r2SCAN+rVV10 gives a vacuum-separated HfO₂ (111) slab containing 6 cation layers and constructed from the monoclinic structure (space group P21/c) (bare film, 1 Hf replaced by Si per 49 Å², dopants in the central layers) (remark: not checked against measurements) a mean effective coordination number of Si of 5.3, a mean bond length of Si of 1.822 Å, a mean Bader charge of Si of 3.20 e and a mean change in the bond vectors far from the dopants of 0.05 Å.